DFT results

ZrV<sub>4</sub>Mo in F-43m; PET-MAD-S 1.6 (machine-learned potential); bulk modulus 154 GPa
AgBiF<sub>4</sub> in I4<sub>1</sub>/amd; DFT-PBEsol; bulk modulus 81 GPa
Al4P3As in P-4m2; MACE-MPA-0 (machine-learned potential); bulk modulus 94 GPa
AgSiSb in R3m; DFT-PBEsol; bulk modulus 48 GPa
AgInSn<sub>2</sub> in P4/mmm; PET-OMat-S (machine-learned potential); bulk modulus 42 GPa
Ti<sub>2</sub>Mo<sub>2</sub>C<sub>3</sub> in C2/m; DFT-PBEsol; bulk modulus 245 GPa
Sc<sub>4</sub>As<sub>3</sub>Se in Cmmm; MACE-MPA-0 (machine-learned potential); bulk modulus 79 GPa
Cs3K2AgSb2 in R-3m; DFT-PBEsol; bulk modulus 15 GPa
MoPt<sub>2</sub>Zn in P4/mmm; hybrid DFT (HSE06); bulk modulus 231 GPa
KCaYF<sub>6</sub> in P-6; DFT (r2SCAN); bulk modulus 82 GPa
KNa<sub>2</sub>Sc<sub>3</sub>Se<sub>6</sub> in Cm; MACE-MPA-0+D3(BJ) (machine-learned potential); bulk modulus 45 GPa
LaPtZnAl<sub>2</sub> in I4mm; DFT-PBEsol; bulk modulus 98 GPa
NaTlS in P3m1; DFT-PBEsol; bulk modulus 18 GPa
FrPbF<sub>3</sub> in R3c; B3LYP+SOC; bulk modulus 21 GPa
SnSc4S7 in P-3m1; rVV10; bulk modulus 42 GPa
CsInS2 in I-4m2; PET-OMAD-S (machine-learned potential); bulk modulus 34 GPa
Sn2Si3Ge3 in Cm; DFT-PBEsol; bulk modulus 68 GPa
ordered GaP<sub>0.25</sub>As<sub>0.5</sub>Sb<sub>0.25</sub> in P-4m2; DFT-PBEsol; bulk modulus 68 GPa
TiAs2S6 in R3; rVV10; bulk modulus 20 GPa
zinc orthosilicate (Zn<sub>2</sub>SiO<sub>4</sub>) in I-42m; rigid-ion Morse (force field); bulk modulus 112 GPa
AuScS2 in R-3m; DFT-PBEsol; bulk modulus 70 GPa
BiAsTe<sub>3</sub> in Cm; PET-OMat-S+D3(BJ) (machine-learned potential); bulk modulus 32 GPa
Rb<sub>3</sub>NbO<sub>4</sub> in I4/mmm; MACE-MPA-0 (machine-learned potential); bulk modulus 67 GPa
K<sub>3</sub>ZnF<sub>6</sub> in P-1; hybrid DFT (HSE06); bulk modulus 35 GPa